crystal & symmetry & system & theory & remark & result \\
\hline
monoclinic HfO2 & - & technetium incorporated on the hafnium sublattice, +2 charge state, S = 1/2, symmetry close to C1 & r2SCAN on HSE06 geometries & - & sum of Hf atomic spin populations 0.02 electrons; sum of O atomic spin populations 0.19 electrons; sum of Tc atomic spin populations 0.79 electrons \\
hafnon (HfSiO4) & - & tin incorporated on the hafnium sublattice, +1 charge state, S = 1/2, symmetry close to C1 & r2SCAN on HSE06 geometries & - & sum of Hf atomic spin populations -0.02 electrons; sum of O atomic spin populations 1.03 electrons; sum of Si atomic spin populations -0.01 electrons; sum of Sn atomic spin populations 0.00 electrons \\
HfZrO4 & Pc, No. 7 & pair made of lanthanum incorporated on the hafnium sublattice and magnesium incorporated on the hafnium sublattice, polar orthorhombic phase, alternating Hf/Zr (001) layers, charge state 0, S = 1/2, approximately C1 symmetry & DFT-HSE06 & a lower, rearranged state exists & sum of Hf atomic spin populations -0.01 electrons; sum of La atomic spin populations 0.00 electrons; sum of Mg atomic spin populations 0.00 electrons; sum of O atomic spin populations 1.03 electrons; sum of Zr atomic spin populations -0.02 electrons \\